Relaxed structures from a DFT study of interstitial O near the interface of monoclinic HfO2(001) on amorphous SiO2

They can include metastable forms and reference structures, such as a clean host or a free molecule. Learned potentials proposed many of the starting structures, and made any amorphous part.

A periodic cell (Hf50O179Si39, charge -2), relaxed in r2SCAN:
268
Lattice="11.4649 0 0 0.1224 11.5557 0 0 0 26.6217" pbc="T T T"
O 2.968 8.57 0.022
O 10.558 1.849 0.051
O 8.024 8.89 0.136
O 1.284 6.704 0.191
O 3.471 11.251 0.18
O 6.142 4.004 0.286
O 0.661 9.268 0.483
O 7.518 0.283 0.638
O 2.833 2.41 0.617
O 9.632 5.251 0.578
O 5.547 6.985 0.661
Hf 5.751 11.379 0.719
Hf 3.633 6.677 0.781
Hf 10.058 8.994 0.97
Hf 0.857 2.169 1.159
Hf 7.735 4.441 1.229
Hf 9.214 0.788 1.385
Hf 4.739 3.099 1.401
Hf 0.177 5.548 1.547
Hf 2.467 10.054 1.521
Hf 6.872 7.956 1.656
O 1.241 0.273 1.812
O 8.362 2.676 1.823
O 3.673 4.904 1.791
O 5.886 9.667 1.915
O 10.686 7.334 2.002
O 10.173 10.658 2.403
O 5.565 1.42 2.478
O 0.949 3.752 2.501
O 7.776 6.138 2.453
O 3.321 8.312 2.544
O 10.858 1.715 2.73
O 8.658 8.638 2.725
O 6.353 4.004 2.839
O 1.657 6.235 2.85
O 3.891 10.93 2.826
O 10.372 5.093 3.233
O 8.21 0.539 3.299
O 3.582 2.818 3.278
O 1.276 9.699 3.271
O 5.917 7.534 3.47
Hf 0.385 11.527 3.646
Hf 7.183 2.259 3.695
Hf 2.658 4.6 3.672
Hf 9.537 6.935 3.694
Hf 4.864 9.305 3.74
Hf 4.024 1.017 4.06
Hf 10.906 3.328 4.118
Hf 1.806 7.903 4.098
Hf 8.705 10.278 4.088
Hf 6.351 5.662 4.163
O 1.977 0.753 4.436
O 8.905 3.019 4.515
O 4.355 5.36 4.498
O 6.688 10.001 4.467
O 11.254 7.537 4.571
O 5.914 1.284 5.09
O 1.34 3.603 5.09
O 8.251 5.902 5.113
O 10.579 10.518 5.054
O 3.674 8.213 5.158
O 11.179 1.44 5.343
O 6.635 3.751 5.399
O 2.094 6.049 5.427
O 8.977 8.358 5.384
O 4.41 10.686 5.374
O 3.631 2.006 5.944
O 1.395 8.946 5.922
O 8.314 11.27 5.938
O 10.536 4.362 5.957
O 5.988 6.579 6.056
Hf 1.619 1.713 6.283
Hf 8.523 4.03 6.334
Hf 10.883 8.599 6.336
Hf 6.313 10.936 6.302
Hf 3.956 6.332 6.373
Hf 9.936 0.391 6.703
Hf 5.355 2.724 6.729
Hf 3.13 9.626 6.739
Hf 0.802 5.041 6.773
Hf 7.731 7.324 6.781
O 8.998 2.211 7.141
O 6.745 9.101 7.118
O 2.159 11.419 7.056
O 4.395 4.511 7.152
O 11.339 6.833 7.241
O 6.24 1.023 7.687
O 1.68 3.337 7.714
O 10.908 10.257 7.654
O 8.6 5.636 7.765
O 4.028 7.939 7.773
O 0.126 1.272 7.961
O 7.047 3.606 8.003
O 4.806 10.5 7.951
O 2.469 5.904 8.051
O 9.376 8.175 8.05
O 8.85 0.058 8.53
O 2.024 9.277 8.516
O 4.313 2.417 8.568
O 11.176 4.686 8.629
O 6.69 7.015 8.695
Hf 7.933 1.848 8.906
Hf 5.69 8.789 8.948
Hf 1.107 11.091 8.884
Hf 3.342 4.194 8.976
Hf 10.252 6.494 9.071
Hf 4.724 0.576 9.295
Hf 0.182 2.877 9.372
Hf 7.123 5.186 9.426
Hf 9.397 9.813 9.365
Hf 2.508 7.539 9.457
O 2.723 0.236 9.681
O 7.41 9.52 9.746
O 9.659 2.411 9.882
O 5.111 4.888 9.864
O 0.542 7.091 9.934
O 11.272 10.108 10.221
O 6.608 0.819 10.271
O 2.04 3.158 10.308
O 8.981 5.347 10.384
O 4.441 7.718 10.403
O 7.345 3.271 10.537
O 5.152 10.214 10.527
O 0.474 0.973 10.56
O 2.838 5.587 10.641
O 9.699 7.894 10.753
O 4.331 1.588 11.093
O 2.122 8.837 11.115
O 8.98 10.948 11.152
O 11.269 3.85 11.269
Hf 2.324 1.199 11.54
O 6.731 6.105 11.534
Hf 9.224 3.608 11.587
Hf 4.722 5.915 11.628
Hf 7.07 10.456 11.619
Hf 0.116 8.25 11.724
Hf 6.143 2.183 11.801
Hf 3.86 9.466 11.911
Hf 10.759 11.533 11.851
Hf 1.564 4.587 12.037
Hf 8.409 7.021 12.41
O 7.527 8.754 12.396
O 3.021 11.134 12.374
O 5.01 3.848 12.467
O 1.463 6.884 12.58
O 11.004 9.832 12.73
O 9.642 1.652 12.827
O 2.546 2.887 12.849
O 7.22 0.67 12.899
O 7.613 3.078 13.05
O 4.01 7.735 13.03
O 9.361 4.939 13.066
O 5.466 10.52 13.097
O 0.697 0.655 13.167
O 10.482 7.072 13.219
O 3.294 5.413 13.258
Si 4.009 3.105 13.54
O 4.783 1.604 13.631
Si 2.716 6.899 13.602
Si 8.247 1.717 13.677
O 0.486 4.786 13.668
Si 10.583 5.566 13.947
Si 5.045 0.051 14.265
O 1.586 9.818 14.291
O 8.029 6.898 14.379
Si 0.84 11.295 14.495
O 3.9 3.613 15.016
O 2.284 7.408 15.082
O 3.936 11.033 15.094
O 10.803 11.054 15.105
O 8.175 1.721 15.298
O 6.152 0.259 15.405
O 9.025 9.096 15.399
O 10.33 5.303 15.526
Si 1.615 8.809 15.577
O 1.546 0.422 15.723
Si 8.25 7.7 15.75
Si 10.331 9.789 16.023
O 11.544 8.69 16.051
Si 6.855 1.426 16.271
Si 2.925 11.139 16.34
O 5.932 2.767 16.411
O 6.836 8.028 16.427
Si 4.545 3.621 16.487
O 2.477 9.607 16.702
O 4.758 5.185 16.816
O 9.094 6.949 16.95
Si 10.259 5.829 17.056
O 3.387 2.995 17.401
O 0.252 6.423 17.437
O 10.011 10.28 17.507
O 3.415 0.364 17.585
O 4.635 7.775 17.635
O 7.151 0.881 17.746
Si 6.109 8.47 17.791
O 6.211 10.059 17.908
Si 4.283 6.224 17.972
O 2.709 6.094 18.233
O 9.971 4.734 18.254
Si 3.018 1.747 18.365
O 1.425 1.699 18.65
Si 1.208 6.331 18.738
Si 6.864 11.249 18.834
Si 9.89 10.61 19.083
O 6.747 7.854 19.159
O 5.141 5.781 19.261
O 10.651 0.374 19.355
O 8.322 10.792 19.44
O 3.926 1.937 19.632
O 0.71 5.09 19.643
O 1.084 7.685 19.575
Si 10.715 4.387 19.698
Si 0.306 1.447 19.806
O 5.651 0.025 19.928
O 10.536 9.385 19.94
O 10.934 2.821 19.973
Si 6.267 6.611 20.071
O 7.55 5.698 20.377
O 1.61 10.084 20.354
Si 0.531 8.894 20.467
Si 4.672 1.121 20.847
O 9.908 4.974 20.978
O 6.134 1.99 21.136
O 1.073 0.947 21.151
O 3.703 11.381 21.236
O 5.555 7.063 21.465
Si 2.136 11.179 21.458
Si 8.44 5.164 21.619
O 5.387 4.471 21.834
O 0.429 8.424 22.024
O 3.894 2.018 22.12
Si 6.326 3.167 22.197
O 7.855 3.76 22.192
Si 5.078 5.903 22.501
O 8.381 6.291 22.809
O 1.682 10.535 22.92
O 3.545 6.042 22.958
Si 0.737 9.279 23.368
Si 4.224 2.353 23.633
O 5.853 2.619 23.671
O 5.968 6.01 23.852
O 10.787 9.731 24.002
Si 7.402 6.681 24.056
O 3.552 3.702 24.224
O 1.45 5.198 24.218
O 10.382 0.666 24.325
O 11.482 2.963 24.341
Si 3.055 5.224 24.28
O 7.234 8.263 24.275
O 3.554 1.194 24.542
O 1.374 8.357 24.55
O 8.36 10.534 24.559
O 10.452 5.32 24.741
Si 9.92 10.796 24.826
Si 0.299 4.416 24.993
Si 11.329 1.614 25.199
Si 7.368 9.494 25.321
O 8.033 6.075 25.441
O 3.573 5.901 25.63
O 6.002 10.204 25.741
O 1.314 1.194 25.828
Si 9.614 6.152 25.824
O 10.178 7.63 26.035
Si 3.246 1.192 26.128
Si 1.449 8.183 26.151
O 10.069 10.773 26.451
O 4.905 1.576 26.579
O 0.58 4.136 26.595

A periodic cell (Hf50O179Si39), relaxed in r2SCAN:
268
Lattice="11.4649 0 0 0.1224 11.5557 0 0 0 26.6217" pbc="T T T"
O 10.474 1.84 0.114
O 0.494 4.089 0.058
O 2.873 8.651 0.083
O 7.911 8.83 0.095
O 3.431 11.33 0.088
O 1.179 6.73 0.192
O 6.15 4.172 0.31
O 2.759 2.309 0.509
O 9.572 5.309 0.477
O 0.57 9.302 0.511
O 7.433 0.247 0.631
O 5.46 7.015 0.722
Hf 5.658 11.404 0.699
Hf 3.553 6.781 0.907
Hf 9.976 9.009 0.967
Hf 0.763 2.23 1.229
Hf 7.753 4.479 1.262
Hf 9.109 0.776 1.411
Hf 4.718 3.197 1.397
Hf 0.114 5.586 1.577
Hf 2.396 10.096 1.553
O 3.599 4.912 1.737
Hf 6.812 7.982 1.679
O 1.179 0.311 1.775
O 8.296 2.673 1.82
O 5.843 9.721 1.886
O 10.609 7.344 1.987
O 5.458 1.441 2.365
O 10.121 10.677 2.403
O 0.899 3.77 2.545
O 7.731 6.158 2.473
O 3.279 8.338 2.557
O 10.803 1.739 2.747
O 8.603 8.661 2.717
O 6.279 4.009 2.834
O 1.639 6.261 2.828
O 3.851 10.961 2.771
O 3.533 2.856 3.228
O 10.299 5.102 3.209
O 8.132 0.548 3.293
O 1.244 9.732 3.274
O 5.87 7.569 3.489
Hf 7.139 2.287 3.7
Hf 2.606 4.62 3.7
Hf 9.482 6.963 3.712
Hf 4.827 9.342 3.749
Hf 0.328 11.554 3.661
Hf 3.967 1.052 4.031
Hf 1.768 7.924 4.13
Hf 8.663 10.291 4.104
Hf 10.853 3.35 4.16
Hf 6.309 5.681 4.182
O 1.932 0.783 4.407
O 8.851 3.032 4.51
O 4.313 5.382 4.478
O 6.648 10.018 4.456
O 11.219 7.549 4.558
O 5.861 1.306 5.037
O 10.547 10.544 5.05
O 1.308 3.632 5.103
O 8.22 5.921 5.121
O 3.645 8.241 5.158
O 11.148 1.464 5.343
O 4.368 10.719 5.347
O 6.6 3.774 5.394
O 2.061 6.073 5.423
O 8.945 8.379 5.373
O 3.592 2.041 5.904
O 1.361 8.961 5.923
O 8.278 11.286 5.934
O 10.498 4.382 5.962
O 5.955 6.583 6.057
Hf 1.59 1.729 6.294
Hf 10.85 8.609 6.347
Hf 6.276 10.948 6.301
Hf 8.478 4.047 6.359
Hf 3.926 6.345 6.388
Hf 9.906 0.406 6.719
Hf 5.317 2.739 6.724
Hf 3.108 9.641 6.749
Hf 0.777 5.052 6.8
Hf 7.703 7.334 6.798
O 2.141 11.435 7.04
O 8.97 2.226 7.131
O 4.37 4.524 7.148
O 6.715 9.11 7.099
O 11.326 6.848 7.241
O 10.886 10.263 7.648
O 6.215 1.036 7.659
O 1.659 3.34 7.722
O 8.582 5.639 7.781
O 4.009 7.943 7.771
O 4.784 10.507 7.934
O 0.105 1.28 7.956
O 7.018 3.616 8.003
O 9.356 8.18 8.034
O 2.451 5.903 8.06
O 8.837 0.074 8.529
O 4.281 2.42 8.542
O 2.016 9.288 8.517
O 11.162 4.697 8.634
O 6.671 7.021 8.69
Hf 7.918 1.866 8.913
Hf 1.102 11.108 8.887
Hf 3.333 4.198 8.996
Hf 5.673 8.796 8.951
Hf 10.243 6.507 9.081
Hf 4.713 0.587 9.291
Hf 0.178 2.884 9.39
Hf 9.396 9.819 9.362
Hf 7.105 5.194 9.452
Hf 2.508 7.545 9.47
O 2.718 0.244 9.672
O 7.403 9.527 9.72
O 9.651 2.435 9.863
O 5.098 4.875 9.877
O 0.543 7.085 9.939
O 11.28 10.117 10.209
O 6.603 0.828 10.256
O 2.046 3.163 10.327
O 8.975 5.384 10.422
O 4.442 7.723 10.403
O 7.348 3.283 10.543
O 5.149 10.221 10.52
O 0.481 0.984 10.555
O 2.84 5.591 10.677
O 9.706 7.915 10.727
O 4.329 1.614 11.065
O 2.128 8.819 11.125
O 8.988 10.931 11.143
O 11.276 3.849 11.278
O 6.72 6.095 11.518
Hf 2.338 1.204 11.551
Hf 9.233 3.601 11.6
Hf 7.075 10.44 11.607
Hf 4.716 5.89 11.669
Hf 0.14 8.233 11.73
Hf 6.138 2.18 11.808
Hf 10.776 11.513 11.833
Hf 3.879 9.444 11.914
Hf 1.589 4.558 12.078
Hf 8.43 7.001 12.345
O 3.04 11.123 12.349
O 7.537 8.729 12.358
O 5.024 3.843 12.518
O 1.481 6.891 12.643
O 11.028 9.818 12.726
O 9.661 1.638 12.776
O 7.235 0.639 12.873
O 2.584 2.872 12.896
O 4.038 7.691 13.027
O 7.63 3.044 13.054
O 9.366 4.911 13.097
O 5.477 10.472 13.104
O 0.709 0.661 13.153
O 10.492 7.049 13.165
O 3.296 5.378 13.329
O 4.819 1.556 13.578
Si 8.278 1.673 13.639
Si 4.046 3.081 13.621
Si 2.746 6.88 13.647
O 0.486 4.762 13.681
Si 10.595 5.567 13.939
Si 5.065 0.031 14.25
O 8.082 6.891 14.329
O 1.617 9.851 14.289
Si 0.846 11.315 14.485
O 4.022 3.412 15.14
O 2.35 7.447 15.127
O 3.944 11.047 15.094
O 10.803 11.043 15.078
O 8.264 1.623 15.259
O 6.177 0.222 15.394
O 10.405 5.39 15.541
O 8.973 9.101 15.482
Si 1.63 8.842 15.566
O 1.536 0.46 15.72
Si 8.229 7.66 15.714
O 11.543 8.666 15.973
Si 10.342 9.777 15.993
Si 6.929 1.392 16.213
O 6.745 7.854 16.332
Si 2.925 11.188 16.324
O 6.086 2.759 16.35
O 4.42 5.404 16.368
Si 4.752 3.747 16.608
O 2.447 9.664 16.719
O 9.018 6.923 16.962
Si 10.242 5.871 17.068
O 3.55 3.103 17.532
O 10.137 10.284 17.5
O 3.456 0.42 17.56
Si 4.082 6.285 17.636
O 0.15 6.58 17.567
O 7.227 0.795 17.691
O 4.576 7.816 17.689
Si 6.14 8.315 17.733
O 6.456 9.867 17.891
O 5.822 4.278 18.026
O 9.998 4.714 18.221
O 2.633 6.111 18.237
Si 3.134 1.808 18.361
O 1.554 1.799 18.699
Si 7.062 11.121 18.72
O 5.13 5.419 18.766
Si 1.159 6.416 18.805
O 6.708 7.537 19.062
Si 10.061 10.632 19.062
O 10.814 0.397 19.341
O 8.485 10.795 19.438
O 4.017 1.8 19.708
Si 10.705 4.387 19.674
O 0.645 5.197 19.727
O 1.264 7.762 19.654
Si 0.42 1.503 19.812
Si 6.183 6.245 19.845
O 5.903 11.372 19.814
O 11.007 2.841 19.968
O 10.72 9.447 19.951
O 7.363 5.279 20.256
Si 0.697 8.975 20.52
O 1.811 10.158 20.463
Si 4.83 0.8 20.667
O 9.794 4.859 20.929
O 5.215 6.573 21.1
O 1.179 1.036 21.19
O 3.678 0.024 21.545
O 5.916 1.639 21.519
Si 8.324 4.984 21.537
Si 2.194 11.278 21.587
O 5.192 4.077 21.946
O 0.531 8.52 22.067
O 7.751 3.6 22.203
Si 6.266 2.94 22.383
Si 4.949 5.612 22.397
O 8.261 6.261 22.556
O 3.491 5.758 23.019
O 1.708 10.651 23.029
Si 0.742 9.371 23.424
O 5.96 5.936 23.612
O 6.066 2.438 23.915
Si 7.365 6.657 23.874
O 10.769 9.836 23.973
O 7.08 8.204 24.209
O 10.094 0.717 24.34
O 11.213 2.991 24.419
O 1.71 4.654 24.385
Si 3.22 5.172 24.523
O 8.259 10.424 24.503
O 3.514 1.449 24.591
O 1.335 8.425 24.592
O 10.708 5.513 24.738
Si 9.783 10.779 24.814
Si 4.804 2.43 24.906
O 4.176 3.91 24.898
Si 0.316 4.363 25.068
Si 11.069 1.62 25.212
O 8.124 6.032 25.164
Si 7.244 9.423 25.289
O 3.465 6.252 25.642
O 1.106 1.07 25.666
Si 9.64 6.219 25.724
O 5.914 10.207 25.716
Si 2.74 1.101 25.978
O 10.105 7.723 25.984
Si 1.373 8.219 26.189
O 5.202 1.839 26.381
O 9.953 10.77 26.432

A periodic cell (Hf50O179Si39, charge +1, net moment 1 μB), relaxed in r2SCAN:
268
Lattice="11.4649 0 0 0.1224 11.5557 0 0 0 26.6217" pbc="T T T"
O 10.474 1.835 0.115
O 0.501 4.08 0.058
O 2.878 8.642 0.092
O 7.911 8.819 0.093
O 3.429 11.32 0.095
O 1.186 6.723 0.2
O 6.143 4.16 0.31
O 2.765 2.298 0.515
O 9.574 5.3 0.478
O 0.574 9.294 0.519
O 7.435 0.235 0.636
O 5.465 6.996 0.727
Hf 5.662 11.39 0.68
Hf 3.555 6.768 0.896
Hf 9.977 8.999 0.962
Hf 0.765 2.221 1.224
Hf 7.75 4.472 1.255
Hf 9.112 0.767 1.407
Hf 4.712 3.185 1.389
Hf 0.113 5.578 1.571
Hf 2.395 10.085 1.557
O 3.59 4.901 1.742
Hf 6.811 7.979 1.672
O 1.177 0.299 1.783
O 8.29 2.664 1.821
O 5.83 9.71 1.885
O 10.608 7.336 1.992
O 5.454 1.435 2.369
O 10.122 10.67 2.412
O 0.896 3.761 2.545
O 7.731 6.15 2.473
O 3.274 8.325 2.568
O 10.801 1.733 2.747
O 8.6 8.655 2.716
O 6.276 4.004 2.833
O 1.627 6.253 2.842
O 3.842 10.949 2.788
O 3.527 2.844 3.233
O 10.296 5.094 3.212
O 8.133 0.539 3.297
O 1.244 9.721 3.293
O 5.872 7.562 3.493
Hf 7.132 2.274 3.687
Hf 2.601 4.609 3.692
Hf 9.478 6.953 3.703
Hf 4.82 9.328 3.747
Hf 0.322 11.541 3.658
Hf 3.962 1.041 4.026
Hf 1.762 7.912 4.134
Hf 8.659 10.28 4.098
Hf 10.847 3.34 4.15
Hf 6.306 5.672 4.17
O 1.927 0.772 4.415
O 8.844 3.025 4.51
O 4.307 5.377 4.476
O 6.642 10.015 4.455
O 11.212 7.545 4.568
O 5.854 1.29 5.041
O 1.298 3.615 5.106
O 8.212 5.909 5.122
O 10.544 10.525 5.062
O 3.64 8.225 5.17
O 11.139 1.45 5.343
O 6.59 3.76 5.391
O 2.052 6.055 5.432
O 8.931 8.366 5.371
O 4.357 10.696 5.363
O 3.588 2.021 5.915
O 8.274 11.27 5.94
O 10.49 4.371 5.967
O 1.363 8.931 5.966
O 5.95 6.564 6.062
Hf 1.585 1.714 6.283
Hf 8.469 4.04 6.346
Hf 10.838 8.601 6.342
Hf 6.273 10.936 6.295
Hf 3.925 6.332 6.374
Hf 9.898 0.399 6.711
Hf 5.318 2.721 6.71
Hf 0.764 5.037 6.789
Hf 7.696 7.324 6.786
Hf 3.111 9.628 6.757
O 2.123 11.41 7.05
O 8.963 2.221 7.131
O 4.355 4.505 7.143
O 6.692 9.09 7.098
O 11.316 6.834 7.248
O 6.213 1.025 7.663
O 1.652 3.331 7.723
O 10.886 10.256 7.666
O 8.571 5.633 7.785
O 3.997 7.922 7.783
O 4.777 10.495 7.948
O 0.097 1.276 7.956
O 7.006 3.611 8.001
O 9.348 8.18 8.021
O 2.442 5.889 8.064
O 8.838 0.079 8.528
O 4.286 2.407 8.549
O 2.041 9.281 8.604
O 11.162 4.69 8.657
O 6.662 7.017 8.705
Hf 7.913 1.863 8.905
Hf 5.668 8.784 8.946
Hf 1.089 11.104 8.883
Hf 3.33 4.167 8.969
Hf 10.236 6.503 9.07
Hf 4.712 0.576 9.288
Hf 9.387 9.819 9.343
Hf 0.167 2.864 9.379
Hf 7.097 5.183 9.441
Hf 2.489 7.484 9.445
O 2.715 0.237 9.666
O 7.395 9.556 9.694
O 9.643 2.431 9.876
O 5.072 4.88 9.879
O 0.516 7.104 9.956
O 11.282 10.089 10.238
O 6.596 0.831 10.261
O 2.058 3.105 10.313
O 8.966 5.385 10.425
O 4.398 7.714 10.434
O 0.476 0.961 10.543
O 7.336 3.286 10.54
O 5.157 10.206 10.53
O 2.785 5.565 10.682
O 9.644 7.943 10.699
O 4.327 1.579 11.089
O 8.986 10.953 11.122
O 2.107 8.769 11.196
O 11.296 3.774 11.315
Hf 2.337 1.154 11.543
O 6.7 6.077 11.528
Hf 9.231 3.616 11.601
Hf 7.087 10.472 11.584
Hf 4.706 5.885 11.667
Hf 11.49 8.349 11.702
Hf 10.626 0.021 11.844
Hf 6.133 2.193 11.806
Hf 1.641 4.444 12.023
Hf 3.975 9.43 11.966
Hf 8.388 7.019 12.329
O 7.481 8.735 12.325
O 3.012 11.046 12.313
O 4.978 3.835 12.532
O 1.556 7.322 12.689
O 9.653 1.664 12.801
O 10.954 9.895 12.762
O 7.232 0.667 12.872
O 2.577 2.82 12.918
O 0.716 0.669 13.149
O 7.627 3.077 13.05
O 9.433 4.93 13.081
O 10.461 7.142 13.125
O 4.147 7.697 13.099
O 5.484 10.48 13.108
O 3.213 5.452 13.264
O 0.603 5.092 13.548
O 4.822 1.537 13.605
Si 4.043 3.032 13.645
Si 8.262 1.707 13.656
Si 2.805 6.964 13.697
Si 10.619 5.675 13.9
Si 5.083 0.018 14.284
O 8.088 6.896 14.309
O 1.607 9.878 14.311
Si 0.849 11.343 14.502
O 3.986 3.443 15.137
O 3.958 11.017 15.104
O 10.819 11.078 15.126
O 2.386 7.481 15.181
O 8.249 1.658 15.27
O 6.205 0.209 15.408
O 10.487 5.418 15.493
O 8.985 9.108 15.45
Si 1.624 8.873 15.592
O 1.575 0.511 15.698
Si 8.244 7.668 15.699
O 11.536 8.671 15.973
Si 10.338 9.787 16.003
Si 6.92 1.405 16.232
O 6.048 2.756 16.328
O 6.768 7.859 16.329
Si 2.934 11.216 16.331
O 4.411 5.426 16.356
Si 4.737 3.769 16.611
O 2.422 9.71 16.746
O 9.05 6.909 16.916
Si 10.285 5.873 17.035
O 3.49 0.457 17.544
O 3.539 3.133 17.54
O 0.181 6.586 17.549
O 10.099 10.255 17.515
Si 4.091 6.31 17.629
O 7.218 0.821 17.709
O 4.593 7.839 17.672
Si 6.16 8.329 17.731
O 6.483 9.88 17.88
O 5.826 4.296 18.002
O 10.031 4.707 18.173
O 2.652 6.14 18.249
Si 3.142 1.829 18.367
O 1.564 1.788 18.694
O 5.145 5.435 18.745
Si 7.061 11.133 18.731
Si 1.171 6.422 18.806
O 6.719 7.547 19.059
Si 10.052 10.632 19.074
O 10.824 0.39 19.316
O 8.481 10.819 19.457
Si 10.715 4.382 19.643
O 4.027 1.817 19.711
O 0.656 5.189 19.706
O 1.247 7.764 19.659
Si 0.422 1.498 19.801
Si 6.193 6.252 19.84
O 5.884 11.366 19.809
O 11.007 2.836 19.941
O 10.708 9.452 19.97
O 7.366 5.277 20.244
Si 0.687 8.976 20.53
O 1.804 10.157 20.469
Si 4.826 0.802 20.67
O 9.796 4.859 20.891
O 5.219 6.569 21.092
O 1.168 1.036 21.187
O 3.667 0.033 21.544
O 5.923 1.627 21.52
Si 8.333 4.974 21.519
Si 2.186 11.28 21.588
O 5.202 4.069 21.938
O 0.53 8.517 22.077
O 7.761 3.59 22.187
Si 6.276 2.933 22.376
Si 4.957 5.604 22.387
O 8.274 6.245 22.548
O 3.5 5.746 23.015
O 1.703 10.655 23.034
Si 0.745 9.37 23.43
O 5.969 5.928 23.603
O 6.073 2.435 23.912
Si 7.377 6.644 23.862
O 10.773 9.826 23.989
O 7.096 8.192 24.201
O 10.096 0.71 24.343
O 11.215 2.986 24.419
O 1.718 4.643 24.383
Si 3.228 5.16 24.516
O 8.261 10.42 24.508
O 3.518 1.437 24.592
O 1.343 8.423 24.598
O 10.718 5.51 24.741
Si 9.785 10.774 24.818
Si 4.811 2.42 24.9
O 4.179 3.898 24.903
Si 0.323 4.356 25.065
Si 11.07 1.616 25.212
O 8.129 6.02 25.159
Si 7.25 9.408 25.28
O 3.47 6.241 25.638
O 1.107 1.071 25.677
Si 9.642 6.207 25.721
O 5.917 10.189 25.712
Si 2.744 1.092 25.978
O 10.108 7.711 25.991
Si 1.378 8.213 26.192
O 5.206 1.825 26.378
O 9.952 10.766 26.439
